First-principles data

* the gas-phase reaction SbH2(SiH3) → SbH2 + SiH3: a collision-limit estimate on CCSD(T)//PBE0-D3(BJ) (remark: not checked against measurements) log10 of an upper bound on the high-pressure rate constant in s⁻¹ at 200 °C -9.1, log10 of an upper bound on the high-pressure rate constant in s⁻¹ at 300 °C -4.5, log10 of an upper bound on the high-pressure rate constant in s⁻¹ at 400 °C -1.3
* 4H-SiC (P63mc), B on Si's site next to interstitial C, 4H polytype, charge +1, Cs symmetry, atom: the defect's C, with 1 B and 2 C as neighbours: r²SCAN on-site IFC along the stiffest principal axis (rest of the lattice fixed) 51.1 eV/Å², middle eigenvalue of the on-site force-constant matrix with all other atoms held fixed 33.9 eV/Å², minimum principal value of the onsite force-constant tensor Φ_ii (all other atoms clamped) 19.3 eV/Å²
* dissociative electron capture by gaseous HO2 to give O2⁻ and atomic hydrogen, parent molecule: hydroperoxyl radical: r2SCAN-D4//ωB97X-D3(BJ) (remark: not checked against measurements) thermochemical threshold at 0 K 1.66 eV
* SiI adspecies on the Si termination of tetragonal WSi2(112): rev-vdW-DF2 (remark: this method missed its lab check) formation energy (gas-phase references: SiH4, HI, H2) -1.26 eV
* [Ru(C3H5O3)(H2O)4]²⁺ complex in water, octahedral, doublet, ligand bound by 1 alcohol OH and 1 carboxyl O, protonated at coordinated alcohol O; ligand, in any protonation state: L-lactate: ωB97M-V/SMD//B3LYP-D4 with no outer waters HOMO eigenvalue -10.199 eV, LUMO level (possibly a diffuse orbital) -1.491 eV, ΔG_solv (implicit solvent) -1022.9 kJ mol⁻¹, electric dipole moment μ (centre-of-mass origin) 20.23 D
* initially bare Cu(110), after adsorbing 8.4 O per nm², 0.72 nm² cell: r2SCAN+rVV10 (remark: a rebuilt layer, which a real surface needn't reach) mean atoms-in-molecules (AIM) charge by Bader partitioning for added O with Cu coordination number 4 -1.10 e, average O-Cu distance for added O with 4 bonded Cu neighbors 1.918 Å
* zincblende GaP, interstitial copper, charge +1: HSE06 (partly with r2SCAN force constants) + T-matrix (remark: not checked against measurements; the defect's scattering is probably a little low; a weak resonance can come from the cell's size) resonance frequency for phonon scattering 2.0 THz
* amorphous SiO2 with 4.1 OH per nm², HfCl4 adsorbed on a full inhibitor layer of trimethoxy(phenyl)silane (bound by SiPh(OMe)3 + H* → SiC8H11O2* + CH4O; 2.1 per nm²), less one molecule per cell,, 1.45 nm² cell, gas at 10 Pa: transition-state theory on r2SCAN+rVV10 (remark: not checked against measurements; one patch of a glass that a learned potential made; the reference layer relaxed to a lower form; the slab has a lower form; with estimated vibrations) log10 of the equilibrium site occupancy (fraction of sites) by the intact molecule at 250 °C, neglecting reactions -0.7